crystal & system & theory & remark & net Pt GPC at 300 °C [atoms/nm²] & net Si GPC at 300 °C [atoms/nm²] & net Pt GPC at 400 °C [atoms/nm²] & net Si GPC at 400 °C [atoms/nm²] \\
\hline
thermal ALD of PtSi on Si-terminated PtSi(011) (axes b < a < c) from Pt(CH3)2(cod), then SiH3N(CH3)2 & doses: 10 Pa for 2 s then 100 Pa for 10 s, with 5 s purges, cod: 1,5-cyclooctadiene & a mean-field microkinetic model on optB88-vdW//rev-vdW-DF2 (worse than guessing on published processes) & this model missed its lab check; growth from the precursor alone may be false; the model has no sink for the precursor's carbon, so any that stays limits growth; saturation is unsure, as dense layers rebuild the surface; no growth of PtSi, with solid C favoured; that may be false, as this functional puts deposition too far uphill & 0.00 & 0.00 & 0.00 & 0.00 \\